Simulation summary

With r2SCAN+rVV10, averaged at 300 K, we obtain for demicheleite-(I) (BiSI) (space group Pnma) a ⟨mh*⟩ of 1.24 m_e. Calculations on KHfS2 (space group No. 166) (wavelength: 633, thickness: 10) with PBE, from the optical spectrum yield a free-carrier plasma frequency ωp of 3.85 eV. With PBEsol, harmonic, we obtain for Sm2ZnGe2 (space group No. 127) (element: Zn) a softest optical mode frequency at q = 0 in GGA-PBEsol (negative if unstable) of 38 cm⁻¹, a highest zone-centre vibrational frequency in PBEsol neglecting LO–TO splitting of 238 cm⁻¹, a lowest phonon frequency at cell-doubling q-points (PBEsol, negative if imaginary) of 37 cm⁻¹, a largest imaginary phonon frequency from PBEsol (shown as negative, 0 if none) of 0 cm⁻¹, a PBEsol highest phonon frequency ω_max of 238 cm⁻¹ and an average phonon frequency (PBEsol) of 126 cm⁻¹. Calculations on MgPd (space group No. 123) with phonons alone in r2SCAN, at 300 K yield an electron mean free path λ (300 K) of 29.4 nm.